First-principles data

* AgHg₄F₁₀ (C2/m, No. 12): DFT (r2SCAN) energy above hull 17 meV/atom, cohesive energy 2.44 eV/atom, density 8.65 g/cm³, formation energy with spin-orbit coupling -1.524 eV/atom